First-principles data

With DFT-PBEsol, we obtain for Br2 Ca1 Cl1 Cs1 (Cmmm) (remark: doubtful) a hole effective mass mh* harmonically averaged over directions of 1.243 m_0.